Q: What does LDA give for monoclinic Ga4YLaCa2Si3Ge [Cm] (remark: doubtful: it includes the strain energy of another functional's geometry)?
A: The energy of mixing ΔE_mix (reference states: Ca2LaYGa4Si4 and Ca2LaYGa4Ge4, both in space group C2/m) is 1.465 meV/atom.